Computed values

compound & system & method & remark & stable charge q between the valence and conduction band edges of a-InGaZn4O7 [e] \\
\hline
extra H atom at an interstitial site near the amorphous HfO2/amorphous InGaZn4O7 interface & site in a-HfO2 at 5.8 Å from interface no. 2, bound to 1 O in the +1 state and to 2 Hf in the -1 state & DFT (r2SCAN) & one site in one model; shallow levels aren't counted; its depth differs with its charge & 1 \\
F-decorated O vacancy near the interface of amorphous Al2O3 on amorphous InGaZn4O7 & 1.9 Å from interface 1 on the amorphous Al2O3 side & HISS & one site in one model; shallow levels aren't counted & 1 \\